WC run on KMgSbCl6 (#149) finished: formation energy = -1.51 eV per atom
HSE run on Ti2Nb2CN3 (#99) (remark: doubtful: it includes the strain energy of another functional's geometry) finished: formation energy = -1.32 eV per atom